crystal; symmetry; case; method; net μ_spin per cell [μ_B]; maximum spin magnetic moment on a single atom [μ_B]
triclinic Na2H4NiSe2O10; P-1; Nb(Se), 1 in 4; DFT (PBEsol); 3; 1.589